According to DFT-PBE, CsRbFe4As4 (Cmmm) ((100) biaxial strain, ε = -2.4%) has a magnetization M of 0.33 μB per atom.
According to PW91, Fe3Co2Ni7 (P-4m2) ((001) biaxial strain, ε = +1.2%) has a magnetization M of 1.34 μB per atom.